1. Aurivillius-phase strontium bismuth tantalate (100) (Cmc21), terminated by half a layer of O over Bi: r²SCAN outer atoms move out from slab middle (O) 0.01 Å
2. Sr2CaAg2 (P4/mbm), (100) surface, ending in half a plane of Ca over Ag: r²SCAN outer atoms move out from slab middle (Ca) -0.04 Å